Calculated properties

GGA-PBEsol run on orthorhombic titanium disilicide (TiSi2) (No. 63), Si-site Al, the 4c Si site whose nearest neighbor is Si at 2.38 Å (remark: not checked against measurements) finished: formation energy relative to that of Al's most stable site (extreme Ti-rich limit, where a native defect costs no energy) = 0.16 eV, formation energy relative to that of Al's most stable site (extreme Si-rich limit, where a native defect costs no energy) = 0.16 eV, formation energy relative to that of Al's most stable site (chemical potentials midway between their two extremes) = 0.16 eV
r2SCAN meta-GGA run on cubic cobalt disilicide (CoSi2) (No. 225), Co-site Al (remark: not checked against measurements) finished: formation energy relative to that of Al's most stable site (extreme Co-rich limit, where a native defect costs no energy) = 1.74 eV, formation energy relative to that of Al's most stable site (extreme Si-rich limit, where a native defect costs no energy) = 0.33 eV, formation energy relative to that of Al's most stable site (chemical potentials midway between their two extremes) = 1.04 eV
GGA-PBEsol run on cubic trimolybdenum silicide (Mo3Si) (No. 223), Si-site Al (remark: not checked against measurements) finished: formation energy relative to that of Al's most stable site (extreme Mo-rich limit, where a native defect costs no energy) = 0.00 eV, formation energy relative to that of Al's most stable site (extreme Si-rich limit, where a native defect costs no energy) = 0.64 eV, formation energy relative to that of Al's most stable site (chemical potentials midway between their two extremes) = 0.00 eV
RPBE run on orthorhombic rhodium monosilicide (RhSi) (No. 62), Si-site Al (remark: not checked against measurements) finished: formation energy relative to that of Al's most stable site (extreme Rh-rich limit, where a native defect costs no energy) = 0.00 eV, formation energy relative to that of Al's most stable site (extreme Si-rich limit, where a native defect costs no energy) = 1.17 eV, formation energy relative to that of Al's most stable site (chemical potentials midway between their two extremes) = 0.00 eV